Computed values

## TaW4Si9P in I4mm
r²SCAN results
shear modulus μ: 183 GPa
Young's modulus E: 430 GPa

## Ag3AuIn2Ga2Te8 in P-4, tetragonal
r²SCAN+rVV10 results
B0: 49 GPa